Calculated properties

Compound  Symmetry  System  Method  Remark  Result
orthorhombic Mo3Nb2Ti  Amm2, orthorhombic  (110)-oriented surface, 7.8 Å thick layer  r2SCAN  -  density of states within about 0.2 eV of the Fermi level 1.136 states/eV per atom
monoclinic WNbS3Se  Pm, monoclinic  2D slab, 1 monolayer  HSE06+D3(BJ)  -  density of states within about 0.2 eV of the Fermi level 0.308 states/eV per atom
BaAl2Ge2  I4/mmm  (101) surface, 4.0 Å film  EV93  -  density of states within about 0.2 eV of the Fermi level 0.145 states/eV per atom
tetragonal Al2AgTi  P4mm, tetragonal  (110)-oriented surface, 8.4 Å thick layer  HSE06  -  density of states within about 0.2 eV of the Fermi level 0.415 states/eV per atom
tetragonal Zn2Ag2Ca  I4/mmm, tetragonal  (100)-oriented surface, 8.2 Å thick layer  HSE06  doubtful  density of states within about 0.2 eV of the Fermi level 0.402 states/eV per atom
GaAuNi2  -  thin (100)-oriented layer, thickness t ≈ 9 Å (ordered-cell indices), Pt substitution at the outermost Ni sites  r2SCAN  -  density of states within about 0.2 eV of the Fermi level 0.476 states/eV per atom
W2Al5  P4/mbm  (100) surface, 13.7 Å film  vdW-DF-cx  doubtful  density of states within about 0.2 eV of the Fermi level 0.538 states/eV per atom
trigonal Sc3As2S  P-3m1, trigonal  (10-10)-oriented surface, 16.3 Å thick layer  HSE06  -  density of states within about 0.2 eV of the Fermi level 0.376 states/eV per atom
NbRh2Al3  P4/mmm  (110) surface, 10.4 Å film  rev-vdW-DF2  -  density of states within about 0.2 eV of the Fermi level 0.604 states/eV per atom
rhombohedral Sc3S2  R-3m, rhombohedral  -  r²SCAN-L  -  density of states within about 0.2 eV of the Fermi level 0.909 states/eV per atom
Hf2TiIrO8  Cmm2  (100) surface, 10.0 Å film  PBEsol  -  density of states within about 0.2 eV of the Fermi level 0.403 states/eV per atom; spin polarisation near the Fermi level 8.96 %; largest spin moment on one atom 0.695 μB
monoclinic BiGa2In6  C2/m, monoclinic  (010)-oriented surface, 9.4 Å thick layer  PBEsol  doubtful  density of states within about 0.2 eV of the Fermi level 0.463 states/eV per atom
tetragonal Cu5Ag2  I4/mmm, tetragonal  -  r2SCAN  -  density of states within about 0.2 eV of the Fermi level 0.283 states/eV per atom
HfNi2Si2  P4/nmm  (100) surface, 5.5 Å film  r2SCAN  -  density of states within about 0.2 eV of the Fermi level 0.606 states/eV per atom
hexagonal Zn6Pt3Sr2  P-62m, hexagonal  (10-10)-oriented surface, 20.0 Å thick layer  HSE06  -  density of states within about 0.2 eV of the Fermi level 0.315 states/eV per atom
V4NiGa  Cmmm  (100) surface, 3.9 Å film  HISS  -  density of states within about 0.2 eV of the Fermi level 0.881 states/eV per atom
tetragonal Ga5CuTi4  P4/m, tetragonal  (110)-oriented surface, 17.5 Å thick layer  MS0  -  density of states within about 0.2 eV of the Fermi level 0.647 states/eV per atom
tetragonal ZnPdSrGe2  I-4m2, tetragonal  -  LDA  -  density of states within about 0.2 eV of the Fermi level 0.342 states/eV per atom
Zr2Ag3  I4/mmm  -  LDA  -  density of states within about 0.2 eV of the Fermi level 0.462 states/eV per atom
Ag2In  -  (001) film, about 12 Å thick ({0001} on the underlying hexagonal axes), with Au for the outermost In  PBEsol  doubtful  density of states within about 0.2 eV of the Fermi level 0.375 states/eV per atom
orthorhombic Al2Ti  Pmmn, orthorhombic  (100)-oriented surface, 7.7 Å thick layer  r2SCAN  -  density of states within about 0.2 eV of the Fermi level 0.798 states/eV per atom
orthorhombic PdPt5Ge2Si  Amm2, orthorhombic  (010)-oriented surface, 11.4 Å thick layer  PBEsol  -  density of states within about 0.2 eV of the Fermi level 0.343 states/eV per atom
Zr5RuCo4  P4/mmm  (101) surface, 9.3 Å film  PBEsol  -  density of states within about 0.2 eV of the Fermi level 0.978 states/eV per atom; spin polarisation near the Fermi level -3.16 %; largest spin moment on one atom 0.851 μB
monoclinic PtZr2Ge  P2_1/m, monoclinic  -  r²SCAN+SOC  -  density of states within about 0.2 eV of the Fermi level 0.678 states/eV per atom
YTe2  -  thin (100)-oriented layer, thickness ≈ 11 Å, S substituted for the outermost Te  HSEsol  doubtful  density of states within about 0.2 eV of the Fermi level 0.182 states/eV per atom
hexagonal Al3AuLa3Si2  P-62m, hexagonal  -  HSE06  -  density of states within about 0.2 eV of the Fermi level 0.372 states/eV per atom
Ca3PtGa3Sn2  P-62m  -  HSE06  -  density of states within about 0.2 eV of the Fermi level 0.247 states/eV per atom
monoclinic MoTiZr2Se8  C2/m, monoclinic  2D slab, N = 2 layers  rVV10  -  density of states within about 0.2 eV of the Fermi level 0.554 states/eV per atom
AlRu2Ce2  -  thin (010)-oriented layer, thickness ≈ 10 Å, Lu substituted for the outermost Ce  r2SCAN  doubtful: the cells may differ in a second way, such as a distortion that only some of them made, so their differences needn't come from the stated change  density of states within about 0.2 eV of the Fermi level 0.839 states/eV per atom
Hf3S2SeTe3  Cm  sheet, 1 layer  TM  -  density of states within about 0.2 eV of the Fermi level 0.185 states/eV per atom
WPt5Zn4  P4/mmm  (110) surface, 5.9 Å film  HSE06  -  density of states within about 0.2 eV of the Fermi level 0.304 states/eV per atom
orthorhombic CrTi2CN2  Immm, orthorhombic  (001)-oriented surface, 13.3 Å thick layer  r²SCAN+rVV10  -  density of states within about 0.2 eV of the Fermi level 0.297 states/eV per atom; spin polarisation near the Fermi level 0.17 %; largest spin moment on one atom 2.318 μB